sodium gold oxide Na3AuO2 (Ibam) | DD-r²SCANH with spin-orbit coupling | DD-r²SCANH Eg(min. direct) − Eg(fundamental): 0.15 eV
Ba7I2F12 (P-3m1) | DD-r²SCANH with spin-orbit coupling | DD-r²SCANH Eg(min. direct) − Eg(fundamental): 0.00 eV
Ga2S3 (P-3m1) | DD-r²SCANH with spin-orbit coupling | DD-r²SCANH Eg(min. direct) − Eg(fundamental): 0.24 eV
LaAlGe3O9 (R-3) | DD-r²SCANH with spin-orbit coupling | DD-r²SCANH Eg(min. direct) − Eg(fundamental): 0.24 eV
BaZn3(NH2)3ClF4 (P1) | DD-r²SCANH with spin-orbit coupling | DD-r²SCANH Eg(min. direct) − Eg(fundamental): 0.07 eV
lead tin iodide PbSnI6 (P-3m1) | DD-r²SCANH with spin-orbit coupling | DD-r²SCANH Eg(min. direct) − Eg(fundamental): 0.00 eV
cesium lead titanium oxide Cs2PbTiO4 (R-3m) | DD-r²SCANH with spin-orbit coupling | DD-r²SCANH Eg(min. direct) − Eg(fundamental): 0.10 eV
CuAu-I ordered InGaAs2 (P-4m2) | DD-r²SCANH with spin-orbit coupling | DD-r²SCANH Eg(min. direct) − Eg(fundamental): 0.00 eV
lithium yttrium copper selenide LiY2CuSe4 (Pmc2_1) | DD-r²SCANH with spin-orbit coupling | DD-r²SCANH Eg(min. direct) − Eg(fundamental): 0.00 eV
copper tantalum sulfide CuTaS3 (Pnma) | DD-r²SCANH with spin-orbit coupling | DD-r²SCANH Eg(min. direct) − Eg(fundamental): 0.04 eV
TlInS2-II | DD-r²SCANH with spin-orbit coupling | DD-r²SCANH Eg(min. direct) − Eg(fundamental): 0.75 eV
LuHf2ZrN5 (Cmcm) | DD-r²SCANH with spin-orbit coupling | DD-r²SCANH Eg(min. direct) − Eg(fundamental): 0.26 eV
Sc2Hf3Co3Cu2Sn2Sb3 (R3m) | DD-r²SCANH with spin-orbit coupling | DD-r²SCANH Eg(min. direct) − Eg(fundamental): 0.58 eV
thallium copper vanadium selenide Tl2CuVSe4 (P2/c) | DD-r²SCANH with spin-orbit coupling | DD-r²SCANH Eg(min. direct) − Eg(fundamental): 0.26 eV
lanthanum tungsten oxide La2WO6 (Ccce) | DD-r²SCANH with spin-orbit coupling | DD-r²SCANH Eg(min. direct) − Eg(fundamental): 0.14 eV
BeSiP2 (Pna2_1) | DD-r²SCANH | DD-r²SCANH Eg(min. direct) − Eg(fundamental): 0.19 eV
KAsF6 (R-3) | DD-r²SCANH with spin-orbit coupling | DD-r²SCANH Eg(min. direct) − Eg(fundamental): 0.00 eV
Cu2Al2Te3S (C2) | DD-r²SCANH with spin-orbit coupling | DD-r²SCANH Eg(min. direct) − Eg(fundamental): 0.00 eV
zinc beryllium telluride Zn2Be3Te5 (Cmc2_1) | DD-r²SCANH with spin-orbit coupling | DD-r²SCANH Eg(min. direct) − Eg(fundamental): 0.12 eV
Si12B13O24N13 (P-6) | DD-r²SCANH | DD-r²SCANH Eg(min. direct) − Eg(fundamental): 0.59 eV
sodium thallium cadmium telluride NaTlCd2Te4 (I-42m) | DD-r²SCANH with spin-orbit coupling | DD-r²SCANH Eg(min. direct) − Eg(fundamental): 0.00 eV
ZnGaPS (Pmn2_1) | DD-r²SCANH with spin-orbit coupling | DD-r²SCANH Eg(min. direct) − Eg(fundamental): 0.05 eV
luzonite-type In0.75Ga0.25As (P-43m) | DD-r²SCANH with spin-orbit coupling | DD-r²SCANH Eg(min. direct) − Eg(fundamental): 0.00 eV
yttrium zirconium oxide Y2Zr2O7 (Fd-3m) | DD-r²SCANH with spin-orbit coupling | DD-r²SCANH Eg(min. direct) − Eg(fundamental): 0.02 eV
CuAu-I In0.5Al0.5As | DD-r²SCANH with spin-orbit coupling | DD-r²SCANH Eg(min. direct) − Eg(fundamental): 0.00 eV
Ba3Pb6Te2Se7 (P-31m) | DD-r²SCANH with spin-orbit coupling | DD-r²SCANH Eg(min. direct) − Eg(fundamental): 0.00 eV
barium tantalum oxide BaTa2O6 (P6_3/mcm) | DD-r²SCANH with spin-orbit coupling | DD-r²SCANH Eg(min. direct) − Eg(fundamental): 0.19 eV
Ba2SiS4 (P2_1/m) | DD-r²SCANH with spin-orbit coupling | DD-r²SCANH Eg(min. direct) − Eg(fundamental): 0.03 eV
Ba7Sr6Hg(O2)14 (P1) | DD-r²SCANH with spin-orbit coupling | DD-r²SCANH Eg(min. direct) − Eg(fundamental): 0.01 eV
actinium sulfide Ac2S3 (Pnma) | DD-r²SCANH with spin-orbit coupling | DD-r²SCANH Eg(min. direct) − Eg(fundamental): 0.00 eV
K3TlSnO2F4 (Aea2) | DD-r²SCANH with spin-orbit coupling | DD-r²SCANH Eg(min. direct) − Eg(fundamental): 0.47 eV
scandium carbide Sc4C3 (I-43d) | DD-r²SCANH | DD-r²SCANH Eg(min. direct) − Eg(fundamental): 0.00 eV